{"formula": "gaseous TaHF3⁻", "case": "singlet, anion of: trifluorohydridotantalum", "xc": "ωB97X-D3(BJ)", "Hirshfeld atomic charge of Ta [e]": 0.15, "Hirshfeld atomic charge of H [e]": -0.23, "algebraically smallest Hirshfeld charge of an individual fluorine atom [e]": -0.32, "max. Hirshfeld charge on one F atom [e]": -0.30}
{"formula": "a-In-Zn-O (cation ratio In:Zn = 1:2)", "case": "O atom (bonded to 2 In and 2 Zn at 1.90 to 2.09 Å), defect-free, quenched sample 2", "xc": "HSE06 on r2SCAN geometries", "remark": "such values missed their lab check; a learned potential made the glass", "¹⁷O quadrupolar coupling constant C_Q [MHz]": 2.37}
{"formula": "Mo3Al", "sg": "Pm-3n, #223", "case": "substitutional Ni on the Al site (Ni(Al))", "xc": "RPBE", "remark": "not checked against measurements", "formation energy relative to the most stable Ni site in the extreme Mo-rich limit, where a native defect has zero formation energy [eV]": 0.00, "formation energy relative to the most stable Ni site in the extreme Al-rich limit, where a native defect has zero formation energy [eV]": 0.85, "E_f − E_f,min for Ni sites at mid-range chemical potentials [eV]": 0.00}
{"formula": "(Ca, Ti) co-doped layered hexagonal GaN with 12.5% Ca and 12.5% Ti on the cation sites, layers held flat", "case": "stress-free, one quasi-random Ga36Ca6Ti6N48 cell", "xc": "HSE06 on r2SCAN+rVV10 geometries", "remark": "not checked against measurements", "relative energy (wurtzite phase = 0) [meV per formula unit]": 311.3}
{"formula": "the reaction Al(N(CH3)2)2(iPr-amd)* → Al(N(CH3)2)2* + iPr-amd* on Al/Ni-terminated NiAl(110)", "case": "iPr-amd: N,N'-diisopropylacetamidinate", "xc": "optB88-vdW//rev-vdW-DF2", "remark": "the same calculation in rev-vdW-DF2 missed its lab check; the barrier may be too low, as DFT didn't follow the whole path", "activation barrier relative to the adsorbed reactant [eV]": 0.63, "transition-state energy referenced to the vapour-phase reactant [eV]": -1.53}
{"formula": "gas-phase reaction AlMe2Et → AlHMe2 + C2H4", "xc": "ωB97M(2)//PBE0-D3(BJ)", "remark": "the same calculation in ωB97M-V missed its lab check", "enthalpy of activation at 298 K (one step) [kJ/mol]": 133.9}
{"formula": "gas-phase reaction ZnCl(NEt2) → ZnHCl + EtN=CHMe", "xc": "r2SCAN-D4//PBE0-D3(BJ)", "remark": "not checked against measurements", "molar enthalpy of reaction, Δ_rH_m, at 298 K [kJ/mol]": 85.6}
{"formula": "sinoite (Si2N2O)", "case": "substitutional C on the N site (C(N)), charge 0, spin 1/2, about C1 symmetry, nucleus: Si with 1 O at 1.62 Å and 3 N at 1.71 to 1.73 Å, 4.42 Å from the atom with the most spin", "xc": "HSE06", "remark": "the isotropic part lacks core polarization", "weakest principal silicon-29 hyperfine coupling [MHz]": -4.68, "²⁹Si A-tensor principal component of second-largest magnitude [MHz]": -4.77, "²⁹Si HF tensor principal value A_ii (largest in magnitude) [MHz]": -6.45}
{"formula": "atomic P adsorbed on Al/Rh-terminated RhAl(110)", "xc": "rev-vdW-DF2", "nearest surface Al distance from adsorbate P [Å]": 2.32, "nearest surface Rh distance from adsorbate P [Å]": 2.60}
{"formula": "gas-phase dissociation CuCp(SMe2) → CuCp + Me2S", "xc": "r2SCAN-D4//ωB97X-D3(BJ)", "remark": "not checked against measurements", "bond dissociation energy (BDE) at 0 K [eV]": 1.97}
{"formula": "reaction Ti(cyclo[CCHCHCHCH])* → Ti* + cyclo[CCHCHCHCH]* on Si-terminated C54-TiSi2(111) precovered with 2.2 Ti(Cp) per nm²", "case": "1.82 nm² cell", "xc": "rev-vdW-DF2", "remark": "this method missed its lab check on clean surfaces' barriers; only an estimate, as no saddle converged", "activation barrier relative to the adsorbed reactant [eV]": 2.06}
{"formula": "polar Pca2₁ phase of Hf0.5Zr0.5O2 with 6.25 cat.% Ce", "case": "stress-free, one quasi-random Hf15Zr15Ce2O64 cell, uniform polarization reversal with oxygen crossing the cation planes, through Pbcm", "xc": "HSE06 on r2SCAN+rVV10 geometries", "remark": "not checked against measurements", "polarization switching barrier [meV per formula unit]": 177.7}
{"formula": "amorphous Si3N4 with 4.3×10¹⁴ cm⁻² NH2 and 4.3×10¹⁴ cm⁻² NH", "case": "reaction [C6H4N3]* + MoO2Cl2 → Cl* + [C6H4N3]MoO2Cl at a full inhibitor layer of benzotriazole (bound by benzotriazole + NH2* → C6H4N3* + NH3; 3.4 per nm²), less one molecule per cell,, 1.16 nm² cell, gas at 10 Pa", "xc": "transition-state theory on HSE06-D3(BJ)//r2SCAN+rVV10", "remark": "not checked against measurements; from a constrained structure, not a true saddle; its edge-sharing tetrahedra may be unusually reactive; one patch of a glass that a learned potential made; the slab has a lower form; with estimated vibrations", "activation energy of the reaction from the adsorbed state, from the local Arrhenius slope at 400 °C [eV]": 1.22, "log k (base 10, k in s⁻¹) for the surface reaction from the adsorbed state at 400 °C": 4.1, "log10 k_r (reverse reaction, k_r in s⁻¹) at 400 °C": 11.4, "log10 of the reaction probability per surface collision at 400 °C": -3.8}
{"formula": "SrNi2P4", "sg": "Fddd, #70", "case": "r2SCAN structure, axes a < b < c", "xc": "r2SCAN + SOC + Boltzmann transport with a constant mean free path", "remark": "the same calculation in r2SCAN missed its lab check", "low-field Hall coefficient R_0 for H ∥ a at T = 295 K [×10⁻¹⁰ m³/C]": 0.711, "ordinary low-field Hall coefficient R_H for B ∥ b at 295 K (negative for electrons) [×10⁻¹⁰ m³/C]": -4.15, "ordinary part of the weak-field Hall coefficient at 295 K for H//c (R_H < 0 if electron-like) [×10⁻¹⁰ m³/C]": 0.487, "directionally averaged low-field Hall coefficient R_0 at T = 295 K [×10⁻¹⁰ m³/C]": -0.985}
{"formula": "Ge–N bond scission in Ge(OH)3-NH2 (oxidized Ge nitride surface cluster) by aqueous H2O2 with retention of the O–O bond", "case": "3 further explicit waters, etchant at 1 mol/L, associative path", "xc": "B3LYP-D4/C-PCM", "remark": "this method missed its lab check", "rise in G at 25 °C evaluated between the same two points as the ωB97M-V barrier [kJ/mol]": 40.8}
{"formula": "low-cristobalite SiO2(101) (single-silanol coverage: 4.9 nm⁻²)", "case": "band of the O-H stretch of weakly hydrogen-bonded OH bonded to Si (2 modes per cell) at the reacting site before the step O-H* + Mo(NtBu)2(NMe2)2 → O-Mo(NtBu)2(NMe2)* + HNMe2, 1.6 nm² cell", "xc": "rev-vdW-DF2", "remark": "such values missed their lab check in r2SCAN+rVV10", "intensity-weighted harmonic frequency ΣI_iω_i/ΣI_i [cm-1]": 3539}
{"formula": "gas-phase dissociative ionization e⁻ + B(OMe) → B + OCH3⁺ (rearranged) + 2 e⁻", "xc": "B2GP-PLYP-D3(BJ)//ωB97X-D3(BJ)", "remark": "not checked against measurements", "0 K thermochemical threshold energy [eV]": 13.39}
{"formula": "surface-fluorinated α-Al2O3(0001), 10.2 F nm⁻²", "case": "reaction Al(py)* + pyridine(g) → Al(py)2* (py = pyridine) at a top Al atom (originally bonded to 3 F and 3 O), in a rebuilt form of the surface, 1.37 nm² cell", "xc": "rev-vdW-DF2//r2SCAN+rVV10", "remark": "not checked against measurements; a state may be metastable; the starting site has a lower form; the surface has many rebuilt forms, and lower ones may exist", "ΔE of ligand uptake [eV]": -0.70}
{"formula": "otherwise H-covered Si(110)", "case": "band of the wag of NH2 bonded to Si (mixed with the motion of the slab's own bonds; one mode per cell) at the reacting site after the step NH3(g) → NH2* + H* (at two bonded surface atoms (bare Si and bare Si)), 1.3 nm² cell", "xc": "PBEsol", "remark": "not checked against measurements; the product may have lower forms", "I_IR per cell (E ⊥ surface) [km/mol]": 28}
{"formula": "the reaction Ru(dmpd)* + O* → Ru(CH3C(CH)CHC(CH2)CH3)* + OH* on Ru(10-15)", "case": "dmpd: 2,4-dimethylpentadienyl", "xc": "rev-vdW-DF2", "C-H bond length in the transition state (breaking bond) [Å]": 1.47, "H-O bond length in the transition state (forming bond) [Å]": 1.19, "imaginary frequency of the transition state (magnitude, rigid slab) [cm-1]": 1379, "net Bader charge of the adsorbate at the transition state [e]": -0.93, "ZPVE correction to the forward barrier height [eV]": -0.18}
{"formula": "zinc-blende GaAs", "sg": "F-43m", "case": "vacancy of As, net spin 0 μB at charge +1 and 1 μB at charge 0", "xc": "HSE06 + one-dimensional multiphonon theory", "remark": "one charge is never the lowest (negative U); such values missed their lab check badly, and real capture can be far faster", "direct MPE electron capture cross section at 300 K (initial charge +1) [cm²]": 1.3e-14, "direct MPE electron capture cross section at 150 K (initial charge +1) [cm²]": 3.4e-14, "direct MPE electron capture cross section at 450 K (initial charge +1) [cm²]": 7.5e-15, "direct multiphonon rate coefficient for electron capture at T = 300 K into the defect with initial charge q = +1 [cm³/s]": 6.2e-07, "apparent activation energy for thermally activated electron capture, from σ_n(T) near 300 K, capture at charge +1 [eV]": -0.04, "hole capture cross-section σ_p at 300 K via direct multiphonon emission, defect charge q = 0 before capture [cm²]": 7.3e-21}
{"formula": "antipolar orthorhombic (Pbca) ZrO2 with Sc on 6.25% of the cation sites and compensating vacancies on 1.56% of the O sites", "case": "clamped to the polar phase's (111) plane at -2% biaxial strain, in its own lowest orientation, one quasi-random Zr30Sc2O63 cell", "xc": "r2SCAN+rVV10", "crystal volume per cation-sublattice site [Å3]": 32.97, "(σ_xx + σ_yy)/2 with z along the plane normal, tensile positive [GPa]": -7.4}
{"formula": "dissociative electron ionisation of an isolated TiI4 molecule into TiI3⁺, atomic iodine and 2 outgoing electrons", "xc": "ωB97M-V//ωB97X-D3(BJ)", "remark": "not checked against measurements; includes a large, rough spin-orbit shift", "0 K thermochemical threshold energy [eV]": 10.65}
{"formula": "m-ZrO2", "case": "substitutional Cl on the O site (Cl(O)), charge 0, spin 1/2, on the O site with 3 Zr at a mean 2.09 Å, about C1 symmetry", "xc": "HSE06", "combined contribution of all chlorine atoms to the net spin magnetisation [electrons]": 0.01, "combined contribution of all oxygen atoms to the net spin magnetisation [electrons]": 0.28, "combined contribution of all zirconium atoms to the net spin magnetisation [electrons]": 0.71}
{"formula": "[TiO(CHO2)(OH)(H2O)3] in aqueous solution", "case": "octahedral, singlet, ligand bound by 1 carboxyl O; ligand, in any protonation state: formate", "xc": "B3LYP-D4/C-PCM with 12 explicit outer waters", "mean length of the Ti–O bonds to the ligand's carboxyl donors [Å]": 2.029, "average Ti=O bond length [Å]": 1.666, "mean Ti–O(hydroxo) distance [Å]": 1.866, "average Ti–OH₂ bond length [Å]": 2.273, "number of solute–outer water hydrogen bonds with the solute as donor": 6, "hydrogen-bond number N_HB (donor: outer waters, acceptor: solute)": 5}
{"formula": "threefold-coordinated Si atom (O_3≡Si•) near the interface of SiO2 on Si(001) (model 3)", "case": "3.6 Å into the amorphous SiO2 from interface 2, total charge 0, reaction: Si• + NH3 → Si-NH2 + H", "xc": "r2SCAN", "remark": "one path at one site in one model; the bonds that change differ from those named; not checked against measurements", "energy of the transition state with respect to the neutral dangling bond plus free NH3 [eV]": 0.06}
{"formula": "decomposition of surface-bound COOH to surface-bound CO2 and hydrogen adatom on Mo(111)", "xc": "harmonic transition-state theory on r2SCAN+rVV10//rev-vdW-DF2", "remark": "the same calculation in rev-vdW-DF2 missed its lab check on barriers", "log10 of the rate constant of the forward reaction in s⁻¹ at 200 °C": 9.1, "log10 of the rate constant of the forward reaction in s⁻¹ at 300 °C": 9.8, "log10 of the rate constant of the forward reaction in s⁻¹ at 400 °C": 10.2, "log10(k_rev/s⁻¹) at 300 °C, per site at unit coverages": -1.1}
{"formula": "an isolated pair of neutral Cr and Hg atoms", "case": "lowest electronic state found, relative to the separate atoms", "xc": "scalar-relativistic Hartree-Fock", "remark": "not checked against measurements", "pair potential V(r) at r = 0.7 Å [eV]": 760.5, "pair potential V(r) at r = 0.8 Å [eV]": 447.0, "pair potential V(r) at r = 0.9 Å [eV]": 275.7, "pair potential V(r) at r = 1 Å [eV]": 176.5, "pair potential V(r) at r = 1.1 Å [eV]": 116.7, "pair potential V(r) at r = 1.2 Å [eV]": 79.78}
{"formula": "a Si vacancy near the interface of HfO2/SiO2 on Si0.75Ge0.25(001) strained to Si", "case": "7.3 Å into the Si0.75Ge0.25 from interface 1, the upper (001) face of Si0.75Ge0.25 against SiO2, at a site bonded to 2 Ge + 2 Si", "xc": "HSE06", "remark": "one site in one model", "spin-only total magnetic moment of the supercell, charge state 0 [μB]": 2, "d_min(Si-Ge) across the vacancy, q = 0 [Å]": 3.03, "max. Hirshfeld spin per atom (Si, q = 0) [μB]": 0.49}
{"formula": "adsorbate-free Ir(111)", "case": "Cl atom (bonded to 3 Ir of the surface) of reacted InCl3 (split into Cl2In (on Ir) and Cl (on Ir)), coverage 0.98 per nm²", "xc": "r2SCAN on r2SCAN+rVV10 geometries", "remark": "other products may be lower", "atoms-in-molecules (AIM) charge on Cl in the ground state [e]": -0.35, "Bader atomic charge q(Cl) in the core-hole final state, hole charge counted [e]": 0.02, "increase in the adsorbate's Bader electron population with the core hole (an overestimate of the charge transfer)": 0.67}
{"formula": "reaction chain-C6* → CCCC* + C2* on Si-terminated tetragonal WSi2(112)", "case": "chain-C6: a chain of bare carbon atoms", "xc": "rev-vdW-DF2", "remark": "not checked against measurements", "reaction energy at infinite separation of the adsorbed species [eV]": 1.28}
{"formula": "isolated Zn⁰–Cs⁰ atom pair", "case": "lowest electronic state found, head-on collision, by centre-of-mass energy", "xc": "scalar-relativistic CCSD(T)", "remark": "not checked against measurements", "distance of closest approach r_0 at E = 1 eV [Å]": 2.771, "distance of closest approach r_0 at E = 3 eV [Å]": 2.284, "distance of closest approach r_0 at E = 10 eV [Å]": 1.807, "distance of closest approach r_0 at E = 30 eV [Å]": 1.461, "distance of closest approach r_0 at E = 100 eV [Å]": 1.137, "distance of closest approach r_0 at E = 300 eV [Å]": 0.892}